Computed values

We ran r2SCAN+rVV10 on one CO molecule in organosilicate glass (SiCOH) with one methyl group to each Si (modelled as Si22C22O33H66) (at one cell's bottleneck, centred 1.36 Å from the nearest atom of the undisturbed glass, closest contact C to H 2.55 Å) (remark: not checked against measurements; the glass is a bond-switching model; a lower path may be missing; the top is approximate, as no saddle converged) and found that its activation energy of permeability (peak of the lowest-barrier path across the glass, gas-phase reference) is 0.12 eV, its activation energy for diffusion, from the most stable site to the top of the easiest path through the glass is 0.37 eV and its ZPE-corrected minus uncorrected permeation barrier is 0.03 eV.

We ran r2SCAN on HSE06 geometries on Ga-site Zn in GaN (charge 0, spin 1/2, about Cs symmetry, nucleus: Ga with 4 N at 1.93 to 1.95 Å, 1.94 Å from the atom with the most spin, mean of 2 alike) (remark: the isotropic part lacks core polarization; in a test radical the isotropic part was over 25% off the all-electron value) and found that its Fermi contact term for ⁶⁹Ga is -66.0 MHz and its ⁶⁹Ga anisotropic hyperfine parameter b (A∥ = a + 2b) is 1.67 MHz.

When rutile-phase TiO2 with 1 substitutional Sn on the Ti sublattice per 8-formula-unit supercell ((110) layer locked in plane to the IrO2 lattice, P1 space group, parent rutile cell with b ≥ a) is calculated with r2SCAN+rVV10 (remark: not checked against measurements; the cell is polar, so this may be a frozen ferroelectric's response; undoped rutile TiO2 comes out much too soft; includes local shifts around the defects), the ionic polarization calculated from formal charges is 14.8 μC cm⁻².

We ran HSE06 ΔSCF on r2SCAN geometries on O-site C complexed with O-site C in HfZrO4 [Pc] (polar orthorhombic phase, Hf and Zr in alternate (001) planes, charge -2, on the O site with 2 Hf at 2.12 to 2.24 Å and 2 Zr at 2.15 to 2.26 Å and the O site with 2 Zr at 2.03 to 2.16 Å and 1 Hf at 2.13 Å, atom: Hf with 5 O at 2.04 to 2.20 Å and 2 C at 2.15 to 2.24 Å, 2.1 Å from the defect) (remark: such values missed their lab check, which had only other elements; the frozen core may make Hf's shifts 10 to 20% too large) and found that its Hf 4f XPS chemical shift relative to the defect-free host is -1.62 eV.

When substitutional Cu at a site 4.5 Å below the Pd(111) surface is calculated with RPBE on rescaled rev-vdW-DF2 geometries (remark: the same calculation in rev-vdW-DF2 missed its lab check on pure metals), the Cu_Pd defect formation energy with chemical potentials from solid Cu and solid Pd is -0.28 eV.

We ran r2SCAN-D4/SMD//B3LYP-D4 with no outer waters and a literature proton hydration energy on the aqueous half-reaction [MoOF4(OH)]⁻ + e⁻ ⇌ [MoOF4(OH)]²⁻ (remark: the same calculation in ωB97M-V/SMD missed its lab check; the method's mean absolute error on like measurements is 0.26 V) and found that its E°_red (vs. SHE) is -0.21 V.

We ran r2SCAN+rVV10 on the reaction In-O-H* + Hf(NMe2)4 → In-O-Hf(NMe2)3* + HNMe2 (next cycle's ligand exchange; following O-H* + InMe3 → O-InMe2* + CH4 and then O-InMe2* + H2O → O-InMe(OH)* + CH4 and then O-InMe(OH)* + H2O → O-In(OH)2* + CH4; the grafted In is bonded to one O and one OH of the surface) on hydroxylated α-cristobalite SiO2(101) with 4.9 single silanols per nm² (cell cross-section 1.63 nm² parallel to the surface) and found that its Bader partial charge of the reacting oxygen atom at the transition state is -1.30 e, its Bader partial charge of the reacting hydrogen atom at the transition state is 0.57 e, its Bader partial charge of the reacting hafnium atom at the transition state is 2.46 e and its Bader partial charge of the reacting nitrogen atom at the transition state is -1.26 e.

When a C atom (in C5H6F3O2; bonded to 3 H and C) of reacted trifluoroacetylacetone (enol) (turned into C5H6F3O2 (with H from the slab, on Si)) on H/Si(100)-(2×1) (1 ML, one H per dimer atom) (areal coverage of 0.85 per square nanometer) is calculated with PBEsol ΔSCF on r2SCAN+rVV10 geometries (remark: not checked against measurements; other products may be lower), the core-level C 1s binding-energy shift (relative to C bonded to 3 H and C in gaseous Htfac) is -1.77 eV.